Calculations on WMo3S8 (P-6m2) with HSE06+D3(BJ) yield a calculated band gap of 1.22 eV.
With HSE06, we obtain for HgSb2 (P-3m1) a calculated band gap of 0.00 eV.